hafnium dioxide (HfO2) [Pca21], Sc incorporated on the Hf sublattice complexed with an O vacancy, charge +2, spin 1/2, on the O site with 3 Hf at a mean 2.10 Å, about C1 symmetry, nucleus: Hf with 7 O at 2.03 to 2.24 Å, 2.24 Å from the atom with the most spin by r2SCAN on HSE06 geometries (remark: the electron may be partly the host's own; the isotropic part lacks core polarization) -> ¹⁷⁷Hf isotropic hyperfine parameter a_iso -15.6 MHz, axial part (A∥ − A_iso)/2 of the ¹⁷⁷Hf hyperfine tensor -0.57 MHz
AlN glass, reaction Al-N + CH3OH → Al-OCH3 + H-N of one molecule with one Al-N bond, one site selected for a low-lying product, d(Al–N) = 1.83 Å, ∠Al–N–Al = 116° and 136° involving this bond, attacked Al with 4 N neighbors, leaving N with 3 Al by rev-vdW-DF2 on r2SCAN+rVV10 geometries (remark: the same calculation in r2SCAN+rVV10 missed its lab check on reaction energies; a learned potential made the glass; other bonds change too; the search is unsure in glasses with a metal; the molecule falls apart with no barrier) -> Δ_rE relative to the infinitely separated molecule and glass, negative if exoergic 1.30 eV
elementary step H2O2* + Cl* ⟶ OOH* + HCl* on Cl-precovered Rh(111) at 6.0 Cl per nm², slab area 1.01 × 10⁻¹⁴ cm² per cell by optB88-vdW//rev-vdW-DF2 (remark: the same calculation in rev-vdW-DF2 missed its lab check on clean surfaces' barriers; only an estimate, as no saddle converged; the clean surface's value is doubtful; the top lies below the separated reactants or products) -> change in apparent activation energy relative to the clean surface, both measured from the gas phase 0.18 eV
Si(CF3)(OH)2-OSiH3 cluster (modelling a low-k film or a silane monolayer) undergoing Si-O bond cleavage by OH⁻ in water, 3 additional explicit waters, etchant concentration 1 mol/L, associative mechanism, alternative to the lowest-energy path located by ωB97M-V/SMD//B3LYP-D4 (remark: this method missed its lab check) -> Gibbs free energy of activation ΔG‡ at 25 °C for the greatest climb from the reactants or any previously reached minimum 50.8 kJ mol⁻¹
the reaction HCHO* → CH2* + O* on Ru(0001) precovered with 5.9 Cl per nm², 1.02 nm² cell by harmonic transition-state theory on optB88-vdW//rev-vdW-DF2 (remark: the same calculation in rev-vdW-DF2 missed its lab check on clean surfaces' barriers) -> log10(k_f/s⁻¹) at 200 °C 3.2, log10(k_f/s⁻¹) at 300 °C 5.0, log10(k_f/s⁻¹) at 400 °C 6.2, log10(k_rev/s⁻¹) at 300 °C, per site at unit coverages -2.8
Si dangling-bond site (neighbours: two C, one O) near the SiO2-on-3C-SiC(001) interface, 0.8 Å into the 3C-SiC from interface 1, Fermi level at the VBM of 3C-SiC, against H2 molecules by r²SCAN (remark: one site in one model; not checked against measurements) -> formation energy starting from the H-saturated site, charge state q = +1 -0.18 eV, formation energy starting from the H-saturated site, charge state q = 0 1.12 eV, formation energy starting from the H-saturated site, charge state q = -1 3.42 eV
zirconium boride (ZrB2) [P6/mmm], Zn diffusing interstitially by optB86b-vdW on r2SCAN geometries (remark: not checked against measurements; may not be converged with the cell's size) -> transition-state solution energy of Zn, highest saddle, vs. elemental bulk Zn 10.81 eV
the reaction SiHCl3* → SiCl3* + H* on Si-terminated tetragonal WSi2(112) precovered with 14.5 F per nm², 1.24 nm² cell by harmonic transition-state theory on r2SCAN+rVV10//rev-vdW-DF2 (remark: the same calculation in rev-vdW-DF2 missed its lab check on clean surfaces' barriers; the surface itself rearranges; the layer rearranges into a lower form than its reference; the layer has a lower arrangement that the search missed; counts from the reactant's rearranged layer; may include a further rebuilding of the surface; the barrier may be too low, as DFT didn't follow the whole path; may be too fast, as any rise to the separated fragments isn't counted) -> log10(k_f/s⁻¹) at 200 °C -4.2, log10(k_f/s⁻¹) at 300 °C -1.2, log10(k_f/s⁻¹) at 400 °C 0.9